Simulation summary

r2SCAN run on Sn2Ge11Si3 (Pm, No. 6), point defect In_Ge (site 7 of 11), 1 out of 22 finished: a = 7.043 angstrom, lattice parameter b = 4.087 angstrom, lattice parameter c = 13.56 angstrom, average nearest-neighbor distance at the 4-coordinate dopant site = 2.598 angstrom, change in average atomic volume = 1.391 %
PBEsol run on Tl3RbI4 (Cmmm, No. 65) finished: a = 9.891 angstrom, lattice parameter b = 13.97 angstrom, lattice parameter c = 4.936 angstrom
r2SCAN run on BiSnIn3 (P-1, No. 2), point defect Pb_Sn, 1 out of 6 finished: a = 4.882 angstrom, lattice parameter b = 5.013 angstrom, lattice parameter c = 12.07 angstrom, average nearest-neighbor distance at the 12-coordinate dopant site = 3.463 angstrom, change in average atomic volume = 0.506 %
PBEsol run on Ga8MnY2 (Cmmm, No. 65) finished: a = 5.909 angstrom, lattice parameter b = 5.921 angstrom, lattice parameter c = 11.11 angstrom
PBEsol run on In6Ga (C2/m) finished: a = 10.51 angstrom, lattice parameter b = 4.801 angstrom, lattice parameter c = 6.813 angstrom
r2SCAN run on rutile GeO2, point defect Nb_Ge, 1 out of 8 finished: a = 4.451 angstrom, lattice parameter c = 2.926 angstrom, average nearest-neighbor distance at the 6-coordinate dopant site = 2.008 angstrom, change in average atomic volume = 3.821 %
r2SCAN run on ZnSeO3 (Pnma, No. 62), point defect P_O (1-fold site), doped with 8.33% phosphorus finished: a = 6.047 angstrom, lattice parameter b = 7.882 angstrom, lattice parameter c = 5.208 angstrom, average distance from the dopant site to its nearest neighbor = 2.219 angstrom, change in average atomic volume = 8.332 %
r2SCAN+D3(BJ) run on PH4I (P4/nmm), Mo substituting for P, 1 in 8 finished: a = 6.351 angstrom, lattice parameter c = 4.433 angstrom, average nearest-neighbor distance at the 4-coordinate dopant site = 1.682 angstrom, change in average atomic volume = -1.279 %